First-principles data

Within PBEsol, MgHf$_2$C in R3m, #160 is found to have a volume per atom of 17.8 A^3/atom.